## Ge4Se3S [P-1], interstitial Mo, an ordered alloy
DD-RSH-CAM results
nearest-neighbour Mo–S distance, charge state +3: 2.42 Å
nearest-neighbour Mo–S distance, charge state +2: 2.42 Å
nearest-neighbour Mo–Ge distance, charge state 0: 2.38 Å
nearest-neighbour Mo–S distance, charge state -1: 2.38 Å
nearest-neighbour Mo–Ge distance, charge state -2: 2.47 Å